Pb2Pt5O12 [R-3] was studied in r²SCAN+rVV10, where its average volume per atom equals 15.1 Å³ per atom.
F6 Sr1 U1 [P4₂/m] was studied in r²SCAN+rVV10, where its ρ_calc equals 6.05 g/cm³ and its cohesive energy per atom equals 5.79 eV/atom.